Computed values

Task: estimate the DFT-LDA result for MgCoAs (space group Pnma, #62) (remark: doubtful: it includes the strain energy of another functional's geometry).
Answer: formation energy from the elements -0.5 eV per atom

Task: estimate the HISS result for the Cs₂PdI₂Cl₄ (100) surface (space group I4/mmm, #139) (4.0 Å thick film).
Answer: calculated band gap 2.7 eV